Simulation summary

a-InGaZnO (In:Ga:Zn = 2:1:1), O atom (neighbours Ga at 1.86 Å (which has 3 O), Zn at 2.02 Å (4 O), In at 2.20 Å (6 O), Zn at 2.37 Å (6 O); 3.02 Å from the defect) at an O vacancy (charge +1; the missing O was bonded to 1 Ga and 2 Zn; nearest metals Ga at 1.8 Å, Zn at 2.0 Å, Zn at 2.8 Å, Zn at 3.0 Å and Zn at 3.3 Å) by LAK on r2SCAN geometries (remark: a learned potential made the glass; this form is never the stable one in HSE06) -> spin-up minus spin-down s-electron count in the atomic PAW sphere 0.005 electrons, p-orbital spin population in the atom's PAW sphere 0.061 electrons
a-InGaZnO (In:Ga:Zn = 5:1:3), O atom (neighbours In at 2.12 Å (which has 5 O), In at 2.13 Å (5 O), In at 2.28 Å (5 O), In at 2.45 Å (5 O); 2.85 Å from the defect) at an O vacancy (charge +1; the missing O was bonded to 2 In, 1 Ga and 1 Zn; nearest metals In at 2.1 Å, Zn at 2.3 Å, In at 2.6 Å, In at 3.2 Å and Ga at 3.2 Å) by r2SCAN meta-GGA (remark: a learned potential made the glass; it may ionize in a larger cell; this form is never the stable one in HSE06) -> spin-up minus spin-down s-electron count in the atomic PAW sphere 0.007 electrons, p-orbital spin population in the atom's PAW sphere 0.032 electrons
amorphous InGaZnO4 (cooled at 3 K/ps), O atom (neighbours Ga at 1.84 Å (which has 3 O), Zn at 1.93 Å (4 O), In at 2.10 Å (6 O); 3.04 Å from the defect) at an O vacancy (charge +1; the missing O was bonded to 2 Ga and 1 Zn; nearest metals Ga at 1.6 Å, Zn at 1.7 Å, Ga at 2.1 Å, Zn at 3.6 Å and Zn at 3.6 Å) by LAK on r2SCAN geometries (remark: a learned potential made the glass; this form is never the stable one in HSE06) -> spin-up minus spin-down s-electron count in the atomic PAW sphere 0.005 electrons, p-orbital spin population in the atom's PAW sphere 0.059 electrons
a-InGaZnO (In:Ga:Zn = 4:2:3), In atom (neighbours O at 2.11, 2.12, 2.19, 2.21, 2.25 and 2.44 Å; nearest metal Ga at 3.10 Å; 4.38 Å from the defect) at an O vacancy (charge +1; the missing O was bonded to 1 In, 1 Ga and 1 Zn; nearest metals Ga at 1.7 Å, In at 2.3 Å, Zn at 2.4 Å, In at 2.9 Å and Zn at 3.2 Å) by r2SCAN meta-GGA (remark: a learned potential made the glass; it may ionize in a larger cell; this form is never the stable one in HSE06) -> spin-up minus spin-down s-electron count in the atomic PAW sphere 0.002 electrons, p-orbital spin population in the atom's PAW sphere 0.000 electrons, d component of the site-projected spin magnetisation (PAW sphere) 0.000 electrons
amorphous Ga-Zn oxide (Ga:Zn = 1:1), O atom (neighbours Ga at 1.84 Å (which has 3 O), Ga at 1.98 Å (5 O), Zn at 1.98 Å (4 O); 2.78 Å from the defect) at an O vacancy holding one H (charge 0; as H on metal; the missing O was bonded to 2 Ga and 1 Zn; nearest metals Ga at 1.6 Å, Ga at 2.0 Å, Zn at 2.2 Å, Ga at 3.3 Å and Ga at 3.5 Å) by r2SCAN meta-GGA (remark: a learned potential made the glass; it may ionize in a larger cell; this form is never the stable one in HSE06) -> spin-up minus spin-down s-electron count in the atomic PAW sphere 0.008 electrons, p-orbital spin population in the atom's PAW sphere 0.060 electrons
amorphous Ga-Zn-O with Ga:Zn = 5:1, Zn atom (neighbours O at 1.99, 2.03, 2.21 and 2.42 Å; H at 1.82 Å; nearest metal Ga at 3.00 Å; 1.82 Å from the defect) at an O vacancy holding one H (charge 0; as H on metal; the missing O was bonded to 2 Ga and 1 Zn; nearest metals Ga at 1.9 Å, Ga at 2.0 Å, Zn at 2.3 Å, Ga at 3.2 Å and Ga at 3.3 Å) by HSE06 on r2SCAN geometries (remark: a learned potential made the glass; it may ionize in a larger cell; this form is never the stable one in HSE06) -> spin-up minus spin-down s-electron count in the atomic PAW sphere 0.006 electrons, p-orbital spin population in the atom's PAW sphere 0.006 electrons, d component of the site-projected spin magnetisation (PAW sphere) 0.003 electrons
a-InGaZnO (In:Ga:Zn = 3:1:2), O atom (neighbours Zn at 1.92 Å (which has 4 O), Zn at 2.07 Å (5 O), In at 2.15 Å (5 O), In at 2.24 Å (6 O); 2.36 Å from the defect) with the most spin in its sphere at interstitial H (charge 0; as H on metal; nearest metals Zn at 1.7 Å, In at 1.9 Å, In at 2.8 Å, Zn at 2.9 Å and Zn at 3.0 Å) by r2SCAN meta-GGA (remark: a learned potential made the glass; the structure isn't a minimum in HSE06; this form is never the stable one in HSE06) -> spin-up minus spin-down s-electron count in the atomic PAW sphere 0.003 electrons, p-orbital spin population in the atom's PAW sphere 0.158 electrons
amorphous Ga-Zn-O with Ga:Zn = 1:5, Zn atom (neighbours O at 1.92, 1.98, 2.03 and 2.05 Å; nearest metal Zn at 2.85 Å; 4.3 Å from the defect) at an O vacancy (charge +1; the missing O was bonded to 2 Ga and 1 Zn; nearest metals Ga at 1.6 Å, Zn at 2.0 Å, Ga at 2.9 Å, Zn at 3.0 Å and Ga at 3.4 Å) by LAK on r2SCAN geometries (remark: a learned potential made the glass; this form is never the stable one in HSE06) -> spin-up minus spin-down s-electron count in the atomic PAW sphere 0.002 electrons, p-orbital spin population in the atom's PAW sphere 0.002 electrons, d component of the site-projected spin magnetisation (PAW sphere) 0.001 electrons